First-principles data

r²SCAN+rVV10 gives initially bare Ag(111), after adsorbing 6.9 I per nm² (0.86 nm² cell) (remark: a rebuilt layer, which a real surface needn't reach) a number of broken back bonds per cell of 12.
r²SCAN+rVV10 gives AlN(0001) (initially 0.75 ML NH2 + 0.25 ML NH3 filling the Al top sites) with 9.0 F atoms per nm² in place of NH2 (lateral cell area of 1.00 nm²) (remark: the polar slab has an unscreened field) a number of broken back bonds per cell of 0.0.
r²SCAN+rVV10 predicts that Si0.5Ge0.5(100), with OH on each dimer's Si and H on its Ge, on alternate sides of the row, after replacing 0.8 OH per nm² by Cl (lateral cell area of 1.23 nm²) (remark: one random arrangement of the alloy) has a number of broken back bonds per cell of 0.0.
r²SCAN+rVV10 predicts that the rearranged, fluorinated (-111) surface of monoclinic ZrO2 with fluorine on it, after adsorbing 3.0 molecules of HF per square nanometer (lateral cell area of 1.33 nm²) (remark: a rebuilt layer, which a real surface needn't reach) has a number of broken back bonds per cell of 2.